- AuLi8 (space group I4/mmm, #139): PET-MAD-S 1.6 (machine-learned potential) ΔHf -0.18 eV/atom
- C7H3F2N (space group P21/m, #11), P = 1.5 GPa: HSE06+D3 conduction-band effective mass 2.15 m0
- CsNa2Cl3 (space group P-3m1, #164): PBEsol0 lowest optical phonon frequency at Γ (imaginary shown as negative) 60.29 cm^-1
- Hf2FeIr3 (space group Cmmm, #65): LDA D(E) averaged from about 0.2 eV below to about 0.2 eV above EF 0.831 states/eV per atom, spin polarization near the Fermi level -37.05 %, highest spin moment of any atom 1.754 μ_B